TaWN2 (Cmc21) was studied in PET-OMAD-S (machine-learned potential), where its V/N equals 10.4 Å^3/atom.

NiAg2Cu4 (R3m, no. 160) was studied in DFT (r2SCAN), where its V/N equals 13.1 Å^3/atom.

Within DFT (r2SCAN), MgNi6P4 (P-6m2, no. 187) is found to have a V/N of 11.8 Å^3/atom.

Hf4PdPtNi2Si4 (Pm, no. 6) was studied in LAK, where its V/N equals 17.6 Å^3/atom.

Within hybrid DFT (HSE06), CuAgAl2O4 (P2/m, no. 10) is found to have a V/N of 10.5 Å^3/atom.

Within MACE-MPA-0 (machine-learned potential), TaV4Pd (Cmmm, no. 65) is found to have a V/N of 14.6 Å^3/atom.

Within DFT (PBEsol), La2CoCuO6 (R-3, no. 148) is found to have a V/N of 11.2 Å^3/atom.

Within DFT (PBEsol), BaPbHf2O6 (Fm-3m, no. 225) is found to have a V/N of 14.2 Å^3/atom.

Within MACE-MPA-0 (machine-learned potential), Fe3Pt5CoNi (Pm) is found to have a V/N of 13.9 Å^3/atom.

Y5Sc3P8 (R-3m, no. 166) was studied in DFT (PBEsol), where its V/N equals 20.5 Å^3/atom.

Within DFT (r2SCAN), Ba2Zn2GeSn (P-6m2, no. 187) is found to have a V/N of 29.7 Å^3/atom.

SrRhCoSn2 (P4/nmm, no. 129) was studied in hybrid DFT (HSE06), where its V/N equals 20.8 Å^3/atom.